{"formula": "ScPtCo₄", "sg": "F-43m, No. 216", "xc": "r2SCAN", "near-Fermi-level density of states (DOS, window half-width ≈ 0.2 eV) [states/eV per atom]": 0.965, "spin polarisation near the Fermi level [%]": -73.04, "maximum spin magnetic moment on a single atom [μB]": 1.890}
{"formula": "K₂ThBr₆", "sg": "P-31m, No. 162", "xc": "rVV10", "bulk modulus B [GPa]": 10}